clean Ru(0001) surface, HfCl4 adsorbed, supercell area of 1.01 nm² by RPBE//r2SCAN+rVV10 (remark: not checked against measurements) → molecular adsorption energy (negative if bound) -0.60 eV
clean W(110) surface, trimethylaluminium adsorbed, supercell area of 1.13 nm² by r2SCAN+rVV10 → molecular adsorption energy (negative if bound) -2.26 eV
methylated a-SiO2 (SiOCH model) with 2.8 Si-CH3 and 1.4 OH per nm², trimethoxy(phenyl)silane adsorbed, supercell area of 1.45 nm² by optB88-vdW//r2SCAN+rVV10 (remark: not checked against measurements; one patch of a glass that a learned potential made; the slab may have a lower form) → molecular adsorption energy (negative if bound) -1.43 eV
non-crystalline Si3N4 with 4.3 surface NH2 and 4.3 surface NH per square nanometer, H2O adsorbed on a full inhibitor layer of pivalic acid (bound by tBuCOOH + NH2* → C5H9O2* + NH3; 3.4 per nm²), supercell area of 1.16 nm² by HSE06-D3(BJ)//r2SCAN+rVV10 (remark: r2SCAN+rVV10 missed its lab check on layers' densities and losses; one patch of a glass that a learned potential made; the slab has a lower form) → molecular adsorption energy (negative if bound) -0.34 eV
OH-terminated amorphous Al2O3 (7.2 OH nm⁻²), MoCl5 adsorbed on a full inhibitor layer of (dimethylamino)dimethyl(octyl)silane (bound by SiMe2(nOct)(NMe2) + H* → SiC10H23* + C2H7N; 2.7 per nm²), less one molecule per cell,, supercell area of 1.11 nm² by r2SCAN+rVV10 (remark: not checked against measurements; energies may be too low, as the slab itself rearranged; it binds more strongly between the inhibitors; one patch of a glass that a learned potential made; the slab has a lower form) → molecular adsorption energy (negative if bound) -0.87 eV
clean Mo(110) surface, bis(ethylcyclopentadienyl)ruthenium adsorbed on a full inhibitor layer of aniline (bound by aniline → C6H6N* + ½ H2; 2.6 per nm²), supercell area of 1.54 nm² by optB88-vdW//r2SCAN+rVV10 (remark: not checked against measurements) → molecular adsorption energy (negative if bound) -0.89 eV
clean TiN(100) surface, bis(tert-butylimido)bis(dimethylamido)molybdenum adsorbed on a full inhibitor layer of 3-hexyne (bound by hexyne → C6H9* + ½ H2; 2.8 per nm²), less one molecule per cell,, supercell area of 1.78 nm² by r2SCAN+rVV10 (remark: not checked against measurements) → molecular adsorption energy (negative if bound) -1.07 eV
clean p(2×2)-reconstructed Si(100) surface with asymmetric dimers, Si2H6 adsorbed, supercell area of 1.18 nm² by optB88-vdW//r2SCAN+rVV10 (remark: not checked against measurements) → molecular adsorption energy (negative if bound) -0.68 eV